DFT results

Compound  Space group  Theory  Remark  Result
CoPdCu2N  P4/mmm  PET-OMat-S (machine-learned potential)  without LO-TO splitting  maximum zone-center phonon frequency (no LO-TO splitting) 673 cm^-1
Sc2NiZn  Amm2  DFT-PBEsol  -  computed band-gap energy 0.0 eV